DFT results

We ran HISS on a regular Si-Si bond with added Cl near the interface of Si4O5N2 on Si(001) (1.0 Å deep in Si, measured from interface 1) (remark: one site in one model; shallow levels aren't counted; the passivant doesn't stay bonded at the defect) and found that its stable charge state at the Si VBM is 1 e and its stable charge state at the Si CBM is -1 e.